According to HSE, Sm<sub>4</sub>SbSe<sub>3</sub> (I4/mmm) (-3% (001) biaxial strain, out-of-plane dimension fixed) (remark: doubtful: the cells may be in different spin or electronic states, so their differences needn't come from the stated change) has an electronic density of states near the Fermi level (within about 0.2 eV) of 0.645 states/eV per atom, a near-E<sub>F</sub> spin polarization of 99.43 % and a max. atomic spin moment m<sub>s</sub> of 5.760 μB.

According to r²SCAN+rVV10, intermetallic V<sub>7</sub>Ru (I4/mmm) (-4.5% uniaxial deformation along [001]) has an electronic density of states near the Fermi level (within about 0.2 eV) of 0.936 states/eV per atom, an elastic strain energy of 20.67 meV/atom and a uniaxial stress (tension positive) of -11.41 GPa.